Calculated properties

Ca2AsCl [P3m1], -1.5% biaxial strain in the (0001) plane by PBEsol => low-frequency dielectric constant 9.8